| compound | symmetry | system | measured | method | remark | result |
|---|---|---|---|---|---|---|
| mercury zinc telluride HgZnTe2 | P-4m2 | -4.5% [001] uniaxial strain, lateral dimensions fixed | - | Stillinger-Weber (force field) | - | wavenumber of the lowest-lying optical phonon at the Brillouin zone centre (negative if imaginary) 67.30 1/cm |
| lanthanum oxide La2O3 | P-3m1 | biaxial ε∥ = -2.4%, (10-10) plane | - | r2SCAN+D4 | - | wavenumber of the lowest-lying optical phonon at the Brillouin zone centre (negative if imaginary) 106.7 1/cm |
| Ag2Al3 intermetallic | P-3m1 | - | - | PBEsol | - | wavenumber of the lowest-lying optical phonon at the Brillouin zone centre (negative if imaginary) 69.88 1/cm |
| tantalum germanide TaGe2 | I4/mmm | - | - | PBEsol | doubtful: differences from other cells or methods may come from unequal k-meshes, smearings or other settings | wavenumber of the lowest-lying optical phonon at the Brillouin zone centre (negative if imaginary) 166.7 1/cm |
| defect chalcopyrite Ga2HgS4 | - | (001) in-plane biaxial strain of +1.5%, no out-of-plane cell relaxation | unstrained Ga2HgS4 (I-4): refractive index = 2.61 (at 632.8 nm, in the basal plane, 298 K) | PBEsol | - | wavenumber of the lowest-lying optical phonon at the Brillouin zone centre (negative if imaginary) 55.87 1/cm; mean high-frequency relative permittivity 6.833; polarization-averaged long-wavelength refractive index 2.614 |
| CoNi2Pd intermetallic | I-4m2 | - | - | EAM (force field) | - | wavenumber of the lowest-lying optical phonon at the Brillouin zone centre (negative if imaginary) 161.0 1/cm |
| L12 AlTi3 | - | - | - | PBEsol | - | wavenumber of the lowest-lying optical phonon at the Brillouin zone centre (negative if imaginary) 216.2 1/cm |
| MgZnSe2 | R3m | - | - | PBEsol | - | wavenumber of the lowest-lying optical phonon at the Brillouin zone centre (negative if imaginary) 50.71 1/cm |
| WTiCN | P3m1 | - | - | PET-MAD-S 1.6 (machine-learned potential) | - | wavenumber of the lowest-lying optical phonon at the Brillouin zone centre (negative if imaginary) 89.87 1/cm |
| AlTaCo6 intermetallic | P4/mmm | - | - | EAM (force field) | - | wavenumber of the lowest-lying optical phonon at the Brillouin zone centre (negative if imaginary) 116.7 1/cm |
| In2Cu intermetallic | Fm-3m | +0.8% uniaxial deformation along [001] | - | PBEsol | - | wavenumber of the lowest-lying optical phonon at the Brillouin zone centre (negative if imaginary) 120.0 1/cm |
| scandium indium gallium oxide Sc2InGaO6 | Cm | - | - | MACE-MPA-0 (machine-learned potential) | - | wavenumber of the lowest-lying optical phonon at the Brillouin zone centre (negative if imaginary) 91.77 1/cm |
| Ga2AlBAs4 | P3m1 | -4.5% uniaxial strain along [1-100], other dimensions held | - | PBEsol | - | wavenumber of the lowest-lying optical phonon at the Brillouin zone centre (negative if imaginary) 44.76 1/cm |
| TiWCo6 intermetallic | P4/mmm | - | - | EAM (force field) | - | wavenumber of the lowest-lying optical phonon at the Brillouin zone centre (negative if imaginary) 127.3 1/cm |
| gallium indium antimonide GaInSb2 | P3m1 | - | - | PBEsol | - | wavenumber of the lowest-lying optical phonon at the Brillouin zone centre (negative if imaginary) 30.56 1/cm |
| polar orthorhombic ZrO2 | - | (001) in-plane biaxial strain of +1%, no out-of-plane cell relaxation | - | rigid-ion Morse (force field) | - | wavenumber of the lowest-lying optical phonon at the Brillouin zone centre (negative if imaginary) 181.0 1/cm |
| Sc3BSn | Pm-3m | -2% uniaxial strain along [111] | - | PBE | - | wavenumber of the lowest-lying optical phonon at the Brillouin zone centre (negative if imaginary) 122.6 1/cm |
| aluminum scandium nitride Al2ScN3 | P3m1 | +4.5% uniaxial deformation along [1-100] | - | PBEsol | - | wavenumber of the lowest-lying optical phonon at the Brillouin zone centre (negative if imaginary) 88.10 1/cm; mean high-frequency relative permittivity 5.581; polarization-averaged long-wavelength refractive index 2.362 |
| Ga6PAs2Sb3 | Pm | - | - | PET-OMat-S (machine-learned potential) | - | wavenumber of the lowest-lying optical phonon at the Brillouin zone centre (negative if imaginary) 40.82 1/cm |
| aluminum nitride AlN | P63/mmc | +0.75% uniaxial deformation along [11-20] | - | PBE | - | wavenumber of the lowest-lying optical phonon at the Brillouin zone centre (negative if imaginary) 169.3 1/cm |
| CSi5N8 | F-43m | - | - | GFN1-xTB (tight binding) | - | wavenumber of the lowest-lying optical phonon at the Brillouin zone centre (negative if imaginary) 299.3 1/cm |
| MgCu2SiO4 | P-3m1 | - | - | SevenNet-0 (machine-learned potential) | - | wavenumber of the lowest-lying optical phonon at the Brillouin zone centre (negative if imaginary) -62.05 1/cm |
| MgGeSi | R3m | - | - | PET-OMAD-S (machine-learned potential) | - | wavenumber of the lowest-lying optical phonon at the Brillouin zone centre (negative if imaginary) 160.7 1/cm |
| rhombohedral perovskite CsGeCl3 | - | +1.5% [1-100] uniaxial strain, lateral dimensions fixed | - | PBE | - | wavenumber of the lowest-lying optical phonon at the Brillouin zone centre (negative if imaginary) 23.35 1/cm |